Calculated properties

With PBE+D3(BJ), we obtain for Sn5SSe5Te4 (P3m1) (on the lattice of Pt5SSe5Te4) (remark: doubtful: the average over energy may be far from the value at the Fermi level itself, and can even change the other way) a density of states within about 0.4 eV of the Fermi energy of 0.357 states/eV per atom. With rev-vdW-DF2, we obtain for TaWMo2N2 (tantalum tungsten molybdenum nitride) (#11) (+3% uniaxial strain along [100], other dimensions held) a density of states within about 0.4 eV of the Fermi energy of 0.338 states/eV per atom. Calculations on PtSnV2Se8 (platinum tin vanadium selenide) (#156) with DFT (LDA) yield a density of states within about 0.4 eV of the Fermi energy of 0.532 states/eV per atom, a spin polarisation of the electronic states near the Fermi level of 60.42 % and a maximum atom-resolved spin moment of 1.211 Bohr magnetons. With DFT (LDA), we obtain for Sn4GeSi7 (#8) (+1% uniaxial strain along [010]) a density of states within about 0.4 eV of the Fermi energy of 0.107 states/eV per atom, an E_strained − E_unstrained of 0.655 meV atom⁻¹ and a σ_uniaxial (tensile > 0) of 0.979 GPa. Calculations on La3Ti2FeO9 (lanthanum titanium iron oxide) (#123) (at 16 GPa) with DFT-PBEsol yield a density of states within about 0.4 eV of the Fermi energy of 0.331 states/eV per atom. With DFT (r2SCAN), we obtain for Ti5Ge3 (titanium germanide) (#193) (-3% uniaxial strain along [1-100]) a density of states within about 0.4 eV of the Fermi energy of 0.650 states/eV per atom. With GFN1-xTB (tight binding), we obtain for TaMo3S4Se4 (P3m1) (remark: doubtful: it relaxed to a cell whose proportions differ from the given one's by over 8%) a density of states within about 0.4 eV of the Fermi energy of 0.265 states/eV per atom. With DFT (LDA), we obtain for Ge3Bi2Te6 (#160) (-0.5% biaxial strain in the (0001) plane) a density of states within about 0.4 eV of the Fermi energy of 0.263 states/eV per atom, an E_strained − E_unstrained of 0.349 meV atom⁻¹ and an average in-plane normal stress (+ tensile, − compressive) of -0.338 GPa. With DFT-PBEsol, we obtain for BeCu4O6 (beryllium copper oxide) (#166) (remark: doubtful) a density of states within about 0.4 eV of the Fermi energy of 0.478 states/eV per atom and a maximum atom-resolved spin moment of 0.479 Bohr magnetons. With DFT-PBE, we obtain for ScTiN2 (scandium titanium nitride) (#156) a density of states within about 0.4 eV of the Fermi energy of 0.272 states/eV per atom. With vdW-DF, we obtain for Ta2NbCN2 (#8) a density of states within about 0.4 eV of the Fermi energy of 0.245 states/eV per atom. With DFT (r2SCAN), we obtain for TaFe6Si6 (tantalum iron silicide) (#191) (remark: not the ground state) a density of states within about 0.4 eV of the Fermi energy of 0.495 states/eV per atom, a spin polarisation of the electronic states near the Fermi level of -23.52 % and a maximum atom-resolved spin moment of 2.208 Bohr magnetons. Calculations on In (#217) with DFT (r2SCAN) (remark: doubtful) yield a density of states within about 0.4 eV of the Fermi energy of 0.430 states/eV per atom. With MS2, we obtain for TaMo3S5Te3 (#6) (+2.4% uniaxial strain along [100], other dimensions held) a density of states within about 0.4 eV of the Fermi energy of 0.302 states/eV per atom. Calculations on ZrNb3O8 (Cm) (on the lattice of ZrTi3O8) with DFT-PBEsol yield a density of states within about 0.4 eV of the Fermi energy of 0.231 states/eV per atom. With DFT (LDA), we obtain for Pt2Ni6GeSi7 (Pm) a density of states within about 0.4 eV of the Fermi energy of 0.305 states/eV per atom. Calculations on WReSe4 (tungsten rhenium selenide) (#11) (at 4 GPa) with optB88-vdW yield a density of states within about 0.4 eV of the Fermi energy of 0.324 states/eV per atom. With DFT (r2SCAN), we obtain for Co3NiSi8 (cobalt nickel silicide) (#166) (+1% uniaxial strain along [11-20]) a density of states within about 0.4 eV of the Fermi energy of 0.257 states/eV per atom. With DFT-PBEsol, we obtain for HfZrN2 (hafnium zirconium nitride) (#43) a density of states within about 0.4 eV of the Fermi energy of 0.253 states/eV per atom and an energy relative to the P-6m2 ordering of 0.554 meV atom⁻¹. With DFT-PBEsol, we obtain for TaSi5C5Sn (#143) (-1.5% uniaxial strain along [11-20]) a density of states within about 0.4 eV of the Fermi energy of 0.233 states/eV per atom. With DFT-PBEsol, we obtain for Si3Sb4 (#176) (-1.5% uniaxial strain along [1-100]) (remark: doubtful) a density of states within about 0.4 eV of the Fermi energy of 0.275 states/eV per atom. With rev-vdW-DF2, we obtain for WMo7N8 (tungsten molybdenum nitride) (#187) a density of states within about 0.4 eV of the Fermi energy of 0.410 states/eV per atom. Calculations on HfTi2VO8 (hafnium titanium vanadium oxide) (#65) (+0.8% biaxial strain in the (010) plane) with DFT (LDA) (remark: doubtful: the average over energy may be far from the value at the Fermi level itself, and can even change the other way) yield a density of states within about 0.4 eV of the Fermi energy of 0.294 states/eV per atom and a spin polarisation of the electronic states near the Fermi level of 75.77 %. Calculations on Mg14AgSb (magnesium silver antimonide) (#187) (+1% uniaxial strain along [0001]) with DFT (r2SCAN) yield a density of states within about 0.4 eV of the Fermi energy of 0.346 states/eV per atom, an E_strained − E_unstrained of 0.503 meV atom⁻¹ and a σ_uniaxial (tensile > 0) of 0.814 GPa.